When lithium calcium silicate in I-42m (external pressure of 2.5 GPa) is calculated with DFT-PBE, the hole effective mass (harmonic mean over directions) is 1.984 m0.

When ordered W0.25Mo0.75S2 in Imm2 (+2% (010) biaxial strain) is calculated with vdW-DF-C09, the hole effective mass (harmonic mean over directions) is 0.608 m0.

We ran DFT-PBEsol on SnSi3O8 in C2 (at 9 GPa) and found that its hole effective mass (harmonic mean over directions) is 2.132 m0.

We ran DFT (r2SCAN) on ScCs3Cl6 in Fm-3m (remark: doubtful) and found that its hole effective mass (harmonic mean over directions) is 3.648 m0.

When Al4YN5 in C2/m is calculated with DFT (r2SCAN), the hole effective mass (harmonic mean over directions) is 0.514 m0.

When SbNb2PO10 in Pm is calculated with DFT (r2SCAN) (remark: doubtful), the hole effective mass (harmonic mean over directions) is 4.967 m0.

When BaSrHf2O6 in Amm2 (+2% biaxial strain in the (001) plane) is calculated with DFT (LDA) (remark: doubtful), the hole effective mass (harmonic mean over directions) is 1.219 m0 and the energy relative to the unstrained structure is 11.42 meV atom⁻¹.

We ran WC on Y2ScInN4 in P4mm and found that its hole effective mass (harmonic mean over directions) is 0.368 m0.